{"compound": "trigonal ordered Mg0.8Cd0.2Te", "space_group": "P3m1, trigonal", "method": "r²SCAN+rVV10", "formation enthalpy [eV atom⁻¹]": -0.9}
{"compound": "orthorhombic Co2GeAs", "space_group": "Pmn21, orthorhombic", "method": "r²SCAN", "formation enthalpy [eV atom⁻¹]": -0.2}
{"compound": "Nb2Fe2GeSi", "space_group": "Pmc21", "method": "r²SCAN", "formation enthalpy [eV atom⁻¹]": -0.5}
{"compound": "monoclinic Sr2BaSi3N6", "space_group": "P21/c, monoclinic", "method": "r²SCAN+rVV10", "formation enthalpy [eV atom⁻¹]": -1.4}